Computed values

hexagonal TaN (tantalum nitride) [P-62m, hexagonal], H_i center, energetically preferred site, H with 4 Ta and 6 N neighbors, referenced to H2 gas by RPBE on rescaled r2SCAN geometries (remark: not checked against measurements) -> solution energy (without zero-point energy) 1.04 eV, solution energy (with zero-point energy from r2SCAN) 1.14 eV
ZrN [Fm-3m], F trapped at a vacancy of Zr, F next to 3 Zr and 4 N, including the vacancy's formation, F taken from HF with release of H2, removed Zr referred to the pure element by RPBE on rescaled r2SCAN geometries (remark: not checked against measurements) -> solution energy (without zero-point energy) 4.06 eV, solution energy (with zero-point energy from r2SCAN) 4.03 eV
HfN [Fm-3m], Ag on Hf's site by r2SCAN (remark: not checked against measurements) -> solution energy (against bulk Ag and bulk Hf) 4.27 eV
MoSi2 [I4/mmm], Al on Si's site by optB86b-vdW on r2SCAN geometries (remark: not checked against measurements; may not be converged with the cell's size) -> solution energy (against bulk Al and bulk Si) 0.03 eV
cubic CoSi (cobalt monosilicide) [P213, cubic], C_i center, ground-state configuration, C adjacent to 2 Si and 3 Co, for CH4 reacting to give dissolved C and free H2 by r2SCAN (remark: not checked against measurements) -> solution energy (without zero-point energy) 5.76 eV, solution energy (with zero-point energy) 5.22 eV
Ti [P63/mmc], Mn on Ti's site by RPBE on r2SCAN geometries (remark: not checked against measurements) -> solution energy (against bulk Mn) 0.24 eV
an extra Al atom in amorphous Y2O3, charge +3, Fermi level at mid-gap, mean over cells' lowest sites by HSE06 on r2SCAN geometries (remark: not checked against measurements; a learned potential made the glass; the glass settled further in some cells) -> solution energy (against a free Al atom) -7.56 eV
amorphous HfO2, one Ne atom, at one cell's lowest site, centred 1.71 Å from the nearest atom of the undisturbed glass, closest contact Ne to O 2.43 Å by r2SCAN on r2SCAN+rVV10 geometries (remark: not checked against measurements; a learned potential made the glass; bonds of the glass change) -> solution energy (from the free gas, negative if bound) 1.14 eV
trigonal Ta2C (tantalum hemicarbide) [P-3m1, trigonal], Si_C center, chemical-potential range limited by precipitation of the pure elements or by vacancies forming spontaneously, without other compounds as competing phases by PBEsol on r2SCAN geometries (remark: not checked against measurements) -> solution energy (Ta-rich, Si from bulk Si) 1.98 eV, solution energy (C-rich, Si from bulk Si) 3.98 eV
In atom inserted into amorphous Ru50Ta50, starting positions at the largest voids, after relaxation, mean over sites by PBEsol on r2SCAN geometries (remark: not checked against measurements; a learned potential made the glass) -> solution energy (against bulk In) 0.99 eV
cubic TiN (titanium nitride) [Fm-3m, cubic], W_Ti center by r2SCAN (remark: not checked against measurements) -> solution energy (against bulk W and bulk Ti) 3.79 eV
hydrogenated amorphous silicon nitride (a-SiN:H, 20 at.% H, Si44N62H26 supercell), one CO2 molecule, energetically preferred site in one glass model, centered 2.26 Å from the nearest atom of the unperturbed network, closest approach O–H at 2.23 Å by r2SCAN on r2SCAN+rVV10 geometries (remark: not checked against measurements; the glass is a bond-switching model; for the intact gas, which may also react with the glass) -> solution energy (from the free gas, negative if bound) -0.33 eV
an extra In atom in amorphous Si3N4, charge +1, Fermi level at mid-gap, mean over cells' lowest sites by DD-PBE0 on r2SCAN geometries (remark: not checked against measurements; a learned potential made the glass; the guest binds to a flaw of the glass in some cells; the glass settled further in some cells) -> solution energy (against a free In atom) -0.91 eV
trigonal Ta2N (ditantalum nitride) [P-31m, trigonal], F_i center, ground-state configuration, F adjacent to 4 Ta and 3 N, for HF reacting to give dissolved F and free H2 by PBEsol on rescaled r2SCAN geometries (remark: not checked against measurements) -> solution energy (without zero-point energy) 2.73 eV, solution energy (with zero-point energy from r2SCAN) 2.71 eV
cubic RuAl (ruthenium aluminide) [Pm-3m, cubic], Si_Al center, chemical-potential range limited by precipitation of the pure elements or by vacancies forming spontaneously, without other compounds as competing phases by optB86b-vdW on r2SCAN geometries (remark: not checked against measurements) -> solution energy (Ru-rich, Si from bulk Si) -1.63 eV, solution energy (Al-rich, Si from bulk Si) -0.37 eV
Sn atom inserted into amorphous Ta50N32O18, starting positions at the largest voids, after relaxation, mean over sites by r2SCAN (remark: not checked against measurements; a learned potential made the glass) -> solution energy (against bulk Sn) 1.56 eV
densified SiO2 glass, one Xe atom, energetically preferred site in one glass model, centered 2.41 Å from the nearest atom of the unperturbed network, closest approach Xe–O at 2.92 Å by r2SCAN+rVV10 (remark: not checked against measurements; the glass is a bond-switching model) -> solution energy (from the free gas, negative if bound) 1.15 eV, zero-point correction to the solution energy 0.02 eV
C96H54 model of a-C:H at 36 at% H, one N2 molecule, energetically preferred site in one glass model, centered 2.33 Å from the nearest atom of the unperturbed network, closest approach N–H at 2.41 Å by rev-vdW-DF2 on r2SCAN+rVV10 geometries (remark: not checked against measurements; the glass is a bond-switching model; for the intact gas, which may also react with the glass) -> solution energy (from the free gas, negative if bound) -0.05 eV
tetragonal Nb4N3 [I4/mmm, tetragonal], Al_N center, lowest-energy inequivalent site, rich limits bounded by the elemental phases or spontaneous vacancy formation, competing compounds not considered by PBEsol on r2SCAN geometries (remark: not checked against measurements) -> solution energy (Nb-rich, Al from bulk Al) 4.87 eV, solution energy (N-rich, Al from bulk Al) 7.58 eV
Zr atom inserted into amorphous Ta36Si14N50, starting positions at the largest voids, after relaxation, mean over sites by r2SCAN (remark: not checked against measurements; a learned potential made the glass; the glass settled further at some sites) -> solution energy (against bulk Zr) -1.85 eV
Al atom inserted into amorphous Ru50Ta50, starting positions at the largest voids, after relaxation, mean over sites by RPBE on r2SCAN geometries (remark: not checked against measurements; a learned potential made the glass) -> solution energy (against bulk Al) -0.36 eV, solution energy at the easiest hop's saddle (against bulk Al) 0.88 eV
IrAl [Pm-3m], N trapped at a vacancy of Al, N next to 3 Al and 2 Ir, including the vacancy's formation, N taken from N2 gas, removed Al referred to the pure element by RPBE on rescaled r2SCAN geometries (remark: not checked against measurements; the real crystal is probably full of vacancies, unlike this ideal one) -> solution energy (without zero-point energy) 4.51 eV, solution energy (with zero-point energy from r2SCAN) 4.56 eV
Ru atom inserted into amorphous Ta2O5, charge state q = +3, electron chemical potential at midgap, average over the cells' most stable sites by DD-PBE0 on r2SCAN geometries (remark: not checked against measurements; a learned potential made the glass) -> solution energy (against a free Ru atom) -5.19 eV
porous organosilicate glass (SiCOH) with two methyl groups to three Si (modelled as Si27C18O45H54), one He atom, at one cell's lowest site, centred 2.74 Å from the nearest atom of the undisturbed glass, closest contact He to H 2.78 Å by rev-vdW-DF2 on r2SCAN+rVV10 geometries (remark: not checked against measurements; the glass is a bond-switching model) -> solution energy (from the free gas, negative if bound) -0.04 eV